formula  system  functional  remark  effective correlation energy U (negative for negative-U behavior), charge state -1 [eV]
interstitial C atom close to the interface between Al$_2$O$_3$ and 4H-SiC(0001)  interface 1, 4H-SiC (0001) (Si face)/amorphous Al$_2$O$_3$, d = 1.1 Å into the Al$_2$O$_3$, in the +2 charge state bonded to 1 Al + 2 O, in the -2 charge state to 3 Al + 1 O  HSE06  one site in one model; includes a wider rearrangement of the stack; the defect moves or rebonds away from this site; not converged with the cell's size; its depth differs with its charge; this method missed its lab check  -0.88